Computed values

Compound, Case, Functional, Remark, Ru 3d5/2 core-level binding energy relative to E_F (calibrated against one experimental peak) [eV], Ru 3d5/2 core-level shift with respect to the substrate line [eV]
"H-covered Ru(0001) (θ = 1 ML, fcc sites)", "surface Ru atom (bonded to 2 H and 9 Ru, and to N of the adsorbate; level with the adsorbate-free surface's top heavy atom; one of 3 alike) beside intact adsorbed NH, coverage 0.99 per nm²", PBEsol ΔSCF on r2SCAN+rVV10 geometries, "at best metastable, as a reacted form is lower; a bond of the surface opens", 279.99, -0.01